TiFe2In (P4/mmm) by PBEsol+DMFT → largest lasting moment of a d shell in the paramagnet 1.151 μB, largest instantaneous moment of a d shell 2.061 μB, mass enhancement of the quasiparticles 2.652
Co3Ru2 (P4/mmm) by PBEsol+DMFT → largest lasting moment of a d shell in the paramagnet 0.904 μB, largest instantaneous moment of a d shell 1.639 μB, mass enhancement of the quasiparticles 1.948
Co3CuInSb (P3m1) by PBEsol+DMFT → largest lasting moment of a d shell in the paramagnet 0.389 μB, largest instantaneous moment of a d shell 1.391 μB, mass enhancement of the quasiparticles 1.684
TcPt3O6 (Cmmm), (010) in-plane biaxial strain of +3% by PBEsol+DMFT → largest lasting moment of a d shell in the paramagnet 0.021 μB, largest instantaneous moment of a d shell 1.121 μB, mass enhancement of the quasiparticles 1.016
VRu5ZrN7 (R3m) by PBEsol+DMFT → largest lasting moment of a d shell in the paramagnet 0.290 μB, largest instantaneous moment of a d shell 1.536 μB, mass enhancement of the quasiparticles 1.294
cubic SrNbO3 by PBEsol+DMFT → largest lasting moment of a d shell in the paramagnet 0.175 μB, largest instantaneous moment of a d shell 1.493 μB, mass enhancement of the quasiparticles 1.218
VMoPt14 (Imm2) by PBEsol+DMFT → largest lasting moment of a d shell in the paramagnet 0.700 μB, largest instantaneous moment of a d shell 2.005 μB, mass enhancement of the quasiparticles 1.093
Ni7Sn (Fm-3m), pressure: 4.5 GPa by PBEsol+DMFT → largest lasting moment of a d shell in the paramagnet 0.284 μB, largest instantaneous moment of a d shell 1.049 μB, mass enhancement of the quasiparticles 1.994
V2MoSe6 (P-6m2), under uniaxial strain of +2% in the [11-20] direction, other dimensions fixed by PBEsol+DMFT → largest lasting moment of a d shell in the paramagnet 0.614 μB, largest instantaneous moment of a d shell 1.875 μB, mass enhancement of the quasiparticles 1.651
LiAgCrO4 (I-4) by PBEsol+DMFT → largest lasting moment of a d shell in the paramagnet 0.093 μB, largest instantaneous moment of a d shell 1.687 μB
CrAg3Te4 (Imm2) by PBEsol+DMFT → largest lasting moment of a d shell in the paramagnet 3.495 μB, largest instantaneous moment of a d shell 3.765 μB
V2MoO6 (P-31m), biaxially strained by +3.6% in the (0001) plane, cell otherwise fixed by PBEsol+DMFT → largest lasting moment of a d shell in the paramagnet 1.815 μB, largest instantaneous moment of a d shell 2.132 μB
CoCu3 (Cmmm) by PBEsol+DMFT → largest lasting moment of a d shell in the paramagnet 1.023 μB, largest instantaneous moment of a d shell 1.618 μB, mass enhancement of the quasiparticles 2.704
IrAg2Ni (I4/mmm), in the IrCo2Ni lattice by PBEsol+DMFT → largest lasting moment of a d shell in the paramagnet 0.161 μB, largest instantaneous moment of a d shell 0.964 μB, mass enhancement of the quasiparticles 1.220
MgMnCuPt (F-43m) by PBEsol+DMFT (remark: not the ground state) → largest lasting moment of a d shell in the paramagnet 3.707 μB, largest instantaneous moment of a d shell 3.814 μB
Nb2RuIrO8 (Imm2) by PBEsol+DMFT → largest lasting moment of a d shell in the paramagnet 0.805 μB, largest instantaneous moment of a d shell 1.421 μB
ZrRuSi (P-62m), +1.5% strain applied along the [11-20] axis by PBEsol+DMFT → largest lasting moment of a d shell in the paramagnet 0.117 μB, largest instantaneous moment of a d shell 1.487 μB, mass enhancement of the quasiparticles 1.087
Mn2AlZn (P4/mmm) by PBEsol+DMFT → largest lasting moment of a d shell in the paramagnet 2.874 μB, largest instantaneous moment of a d shell 3.178 μB
ordered LiTa0.5Nb0.5O3 (R3) by PBEsol+DMFT → largest lasting moment of a d shell in the paramagnet 0.020 μB, largest instantaneous moment of a d shell 1.360 μB
Mn3Pt (P-4m2), -0.8% strain applied along the [100] axis by PBEsol+DMFT → largest lasting moment of a d shell in the paramagnet 2.922 μB, largest instantaneous moment of a d shell 3.268 μB
Fe5Co2Ni (I4/mmm), (001) in-plane biaxial strain of +1% by PBEsol+DMFT → largest lasting moment of a d shell in the paramagnet 2.361 μB, largest instantaneous moment of a d shell 2.649 μB
SnVPt2Se8 (P2/m) by PBEsol+DMFT → largest lasting moment of a d shell in the paramagnet 1.503 μB, largest instantaneous moment of a d shell 2.188 μB, mass enhancement of the quasiparticles 2.505
TiCo (Pm-3m) by PBEsol+DMFT → largest lasting moment of a d shell in the paramagnet 0.413 μB, largest instantaneous moment of a d shell 1.625 μB, mass enhancement of the quasiparticles 1.583
NbMnAl (P63/mmc) by PBEsol+DMFT → largest lasting moment of a d shell in the paramagnet 2.075 μB, largest instantaneous moment of a d shell 2.711 μB
MoPO5 (C2/c), pressure: 2 GPa by PBEsol+DMFT → largest lasting moment of a d shell in the paramagnet 0.733 μB, largest instantaneous moment of a d shell 1.676 μB, mass enhancement of the quasiparticles 1.876
Pt4Mn3Fe (I4/mmm), in the Ni4Mn3Fe lattice by PBEsol+DMFT → largest lasting moment of a d shell in the paramagnet 2.912 μB, largest instantaneous moment of a d shell 3.219 μB
VGe2 (P6222) by PBEsol+DMFT → largest lasting moment of a d shell in the paramagnet 0.312 μB, largest instantaneous moment of a d shell 1.909 μB, mass enhancement of the quasiparticles 1.300
ordered MgMnS1.5Te0.5 (R3m), in the Mg2Hg2S3Te lattice by PBEsol+DMFT → largest lasting moment of a d shell in the paramagnet 4.833 μB, largest instantaneous moment of a d shell 4.850 μB
Mo2CrNiN (P4/mmm) by PBEsol+DMFT → largest lasting moment of a d shell in the paramagnet 0.607 μB, largest instantaneous moment of a d shell 2.095 μB, mass enhancement of the quasiparticles 1.450
Lu3Co2Zn (P4/mmm) by PBEsol+DMFT → largest lasting moment of a d shell in the paramagnet 0.310 μB, largest instantaneous moment of a d shell 1.457 μB, mass enhancement of the quasiparticles 1.567
CoPd3 (R-3m), pressure: 15 GPa by PBEsol+DMFT → largest lasting moment of a d shell in the paramagnet 1.719 μB, largest instantaneous moment of a d shell 1.990 μB, mass enhancement of the quasiparticles 2.984
CrCo2Ge (Fm-3m), -4.5% biaxial strain in the (110) plane, other dimensions held by PBEsol+DMFT → largest lasting moment of a d shell in the paramagnet 2.339 μB, largest instantaneous moment of a d shell 2.856 μB